First-principles data

Formula  System  Method  Remark  Result
SnO₂ with an amorphous structure  one N2 molecule, at one cell's bottleneck, in a ring of 5 Sn and 5 O atoms, centred 1.64 Å from the nearest atom of the undisturbed glass, closest contact N to O 2.26 Å  PBE0-D3(BJ) on r2SCAN+rVV10 geometries  not checked against measurements; a learned potential made the glass; bonds of the glass change; for the intact gas, which may also react with the glass  activation energy of permeability (peak of the lowest-barrier path across the glass, gas-phase reference) 4.07 eV; diffusion energy barrier ΔE_diff (top of the easiest pathway through the glass, with the lowest-energy site as zero) 4.10 eV
GeO₂ with an amorphous structure  one He atom, at one cell's bottleneck, in a ring of 6 Ge and 6 O atoms, centred 2.1 Å from the nearest atom of the undisturbed glass, closest contact He to O 2.43 Å  r2SCAN+rVV10  not checked against measurements; a learned potential made the glass  activation energy of permeability (peak of the lowest-barrier path across the glass, gas-phase reference) 0.17 eV; diffusion energy barrier ΔE_diff (top of the easiest pathway through the glass, with the lowest-energy site as zero) 0.21 eV; change in the permeation barrier due to zero-point motion 0.04 eV